* Ir adatom (single) on Ir(111), top layer Ir_3Ga in composition: r2SCAN+rVV10 (remark: the added element's arrangement is assumed) minimum adatom–Ir distance at the TS of the lowest-barrier hop 2.40 Å, vertical distance above the clean surface's outermost atom at the saddle of the minimum-barrier hop 1.68 Å, net Bader charge at the saddle point of the lowest-energy hopping path -0.17 e, absolute value of the Hirshfeld-projected spin moment on the adatom, easiest-hop TS 1.22 μB
* Mo adatom (single) on Mo(110), top layer Mo_3Ir in composition: r2SCAN+rVV10 (remark: the added element's arrangement is assumed) closest Ir separation at the energetically most favourable adsorption site 2.42 Å, adsorption height at the most stable site, measured from the clean surface's topmost atom 1.54 Å, Bader partial charge at the energetically preferred site 0.13 e, absolute Hirshfeld spin moment of the adatom at its most stable site 0.00 μB